Simulation summary

compound & symmetry & method & formation enthalpy [eV/atom] \\
\hline
BaAl$_2$ & P4/nmm, no. 129 & DFT (r2SCAN) & -0.29 \\
Y$_3$PdAl$_2$ & P4/mmm, no. 123 & DFT (r2SCAN) & -0.59 \\
Y2Pt4P3 & I-4m2 & DFT (r2SCAN) & -1.19 \\
Rb$_2$SmPuTe$_4$ & P2/m, no. 10 & r²SCAN+rVV10 & -1.56 \\
ScMn5Al7 & Imm2 & DFT (r2SCAN) & -0.30 \\
RbLu(SeO$_3$)$_2$ & P6$_3$mc, no. 186 & DFT (r2SCAN) & -1.91 \\
Ti$_2$MnCo & P4/mmm, no. 123 & DFT (r2SCAN) & -0.27 \\
HoAu$_2$In & Fm$\bar{3}$m, no. 225 & DFT (r2SCAN) & -0.79 \\
InAlMoO$_6$ & P4$_2$nm, no. 102 & DFT (r2SCAN) & -2.29 \\
C$_{19}$H$_{14}$FNO$_2$ & P$\bar{1}$, no. 2 & r²SCAN+rVV10 & -0.14 \\
NaLi$_5$At$_6$ & C2/m, no. 12 & r²SCAN+rVV10 & -1.16 \\
La$_2$AlSi & Pmc2$_1$, no. 26 & DFT (r2SCAN) & -0.66 \\
BaMg9Al3 & C2/m & DFT (r2SCAN) & -0.08 \\
Tl3PuBr2Cl6 & C2/m & r²SCAN+rVV10 & -1.42 \\
Ba$_6$P$_3$S & P2$_1$/c, no. 14 & r²SCAN+rVV10 & -1.35 \\
Rb$_3$GdF$_6$ & C2, no. 5 & DFT (r2SCAN) & -3.50 \\